DFT results

Formula, Symmetry, Case, Theory, Result
monoclinic MoS4Zr, Cm, -, PBEsol+DMFT, largest lasting moment of a d shell in the paramagnet 0.309 μB; largest instantaneous moment of a d shell 1.770 μB; mass enhancement of the quasiparticles 1.135
Heusler Co2MnSi, Fm-3m, -, PBEsol+DMFT, largest lasting moment of a d shell in the paramagnet 3.302 μB; largest instantaneous moment of a d shell 3.502 μB
BaRhAs2, R-3m, -, PBEsol+DMFT, largest lasting moment of a d shell in the paramagnet 0.000 μB; largest instantaneous moment of a d shell 1.149 μB; mass enhancement of the quasiparticles 1.024
hexagonal GeMnSc, P-62m, -, PBEsol+DMFT, largest lasting moment of a d shell in the paramagnet 3.165 μB; largest instantaneous moment of a d shell 3.403 μB
Fe5Ru, Cmmm, -, PBEsol+DMFT, largest lasting moment of a d shell in the paramagnet 2.145 μB; largest instantaneous moment of a d shell 2.543 μB
rhombohedral Cl6MgV, R-3, on the lattice of MgCrCl6, PBEsol+DMFT, largest lasting moment of a d shell in the paramagnet 1.057 μB; largest instantaneous moment of a d shell 1.692 μB
CsCl-type CoSi, Pm-3m, -2.25% biaxial strain in the (001) plane, PBEsol+DMFT, largest lasting moment of a d shell in the paramagnet 0.239 μB; largest instantaneous moment of a d shell 1.312 μB; mass enhancement of the quasiparticles 1.476
cubic Cu3V, Pm-3m, on the lattice of VIr3, PBEsol+DMFT, largest lasting moment of a d shell in the paramagnet 3.174 μB; largest instantaneous moment of a d shell 3.386 μB
tetragonal MnPt8, I4/mmm, -, PBEsol+DMFT, largest lasting moment of a d shell in the paramagnet 3.955 μB; largest instantaneous moment of a d shell 4.060 μB
SrCo2As2, I4/mmm, -, PBEsol+DMFT, largest lasting moment of a d shell in the paramagnet 0.365 μB; largest instantaneous moment of a d shell 1.437 μB; mass enhancement of the quasiparticles 1.573
trigonal LaMgNi2Sb2, P-3m1, on the lattice of MgLaNi2As2, PBEsol+DMFT, largest lasting moment of a d shell in the paramagnet 0.030 μB; largest instantaneous moment of a d shell 0.872 μB; mass enhancement of the quasiparticles 1.119
trigonal Ge2LaNi2Zr, P-3m1, -, PBEsol+DMFT, largest lasting moment of a d shell in the paramagnet 0.069 μB; largest instantaneous moment of a d shell 1.014 μB; mass enhancement of the quasiparticles 1.170
InPtPd2, P4/mmm, -, PBEsol+DMFT, largest lasting moment of a d shell in the paramagnet 0.037 μB; largest instantaneous moment of a d shell 0.713 μB; mass enhancement of the quasiparticles 1.033
tetragonal CuNTi2Zr, P4/mmm, -, PBEsol+DMFT, largest lasting moment of a d shell in the paramagnet 0.229 μB; largest instantaneous moment of a d shell 1.601 μB; mass enhancement of the quasiparticles 1.254
orthorhombic IrNiPt2, Pmmm, -, PBEsol+DMFT, largest lasting moment of a d shell in the paramagnet 0.262 μB; largest instantaneous moment of a d shell 1.053 μB; mass enhancement of the quasiparticles 1.325
CoCuAl2, Cmme, -, PBEsol+DMFT, largest lasting moment of a d shell in the paramagnet 0.040 μB; largest instantaneous moment of a d shell 1.326 μB; mass enhancement of the quasiparticles 1.218